Calculated properties

Q: What does r2SCAN give for Cd substituting for Ag (site 1 of 3) in Ag6Cu (I4/mmm) (1 in 30)?
A: The unit-cell parameter a is 2.888 Å, the c-axis lattice parameter is 27.73 Å, the avg. dopant–NN distance (12 neighbors) is 2.920 Å and the ΔV_atom/V_atom is 0.485 %.

Q: What does PBEsol give for a (010) slab of Si3CSn2 (Cm, monoclinic) (5.8-Å-thick slab)?
A: The DOS near E_F (about ±0.2 eV) is 0.356 states/eV per atom.

Q: What does HSE06 give for a (001) slab of Hf5NbRu6 intermetallic (Immm, orthorhombic) (6.8-Å-thick slab)?
A: The calculated E_g is 0.00 eV.

Task: estimate the r2SCAN result for the (110) surface of Ba3Zn4Ge2 (C2/m) (12.4 Å film).
Answer: E_vac − E_F 3.06 eV

Task: estimate the HSE06 result for Y6FeTe2 (P-62m).
Answer: DOS near E_F (about ±0.4 eV) 0.637 states/eV per atom, spin polarization around the Fermi energy 13.17 % and max. atomic spin moment m_s 2.949 Bohr magnetons

Task: estimate the TM result for Mn4Ir3PtSn4 (P-43m) (remark: not the ground state).
Answer: cell volume per atom 18.9 A^3/atom

Task: estimate the r2SCAN result for Sc3ZrO6 (P21/m).
Answer: K_0 201 GPa

Q: What does HISS give for the (100) surface of SrAgZn2In (Imm2) (6.5 Å film) (remark: doubtful: it includes the strain energy of another functional's geometry)?
A: The specific surface energy is 0.75 J m-2.

Task: estimate the HSE06 result for a (100) slab of Hf2Rh2Au intermetallic (P4/mbm, tetragonal) (11.0-Å-thick slab) (remark: doubtful).
Answer: DOS near E_F (about ±0.2 eV) 0.407 states/eV per atom

Task: estimate the MACE-MPA-0 (machine-learned potential) result for a (100) slab of RuIr5 intermetallic (Cmmm, orthorhombic) (5.7-Å-thick slab).
Answer: specific surface energy 3.00 J m-2

Q: What does AM05 give for a Ta_Mg center in hexagonal magnesium diboride (1 out of 18)?
A: The DOS near E_F (about ±0.4 eV) is 0.219 states/eV per atom.

Q: What does SevenNet-l3i5 (machine-learned potential) give for an Ir_Ge center in germanium disulphide (GeS2) (I-42d, tetragonal) (1 out of 10)?
A: The ΔE_sub is 1.50 eV.

Task: estimate the HSE06 result for a Fe_Mo center in zirconium tungsten molybdenum sulfide ZrWMo2S8 (P-6m2, hexagonal) (1 out of 6) (remark: doubtful: it includes the strain energy of another functional's geometry).
Answer: ΔE_sub 3.88 eV

Task: estimate the HSE06 result for an O_S center in Ag2CdSnS2Se2 (Fmm2, orthorhombic) (1 out of 8).
Answer: calculated maximum gap around the Fermi energy 0.771 eV and calculated highest occupied to lowest unoccupied eigenvalue gap 0.771 eV

Task: estimate the r2SCAN result for ordered MoRh6Sn0.5Ge0.5 (I4/mmm, tetragonal).
Answer: E_form -0.29 eV/atom

Q: What does MS-PBEl give for a Ga_Sn center (site 2 of 3) in Sn3Si8C3 (Cm, monoclinic) (1 out of 9) (remark: doubtful: the cells may differ in a second way, such as a distortion that only some of them made, so their differences needn't come from the stated change)?
A: The DOS near E_F (about ±0.4 eV) is 0.178 states/eV per atom.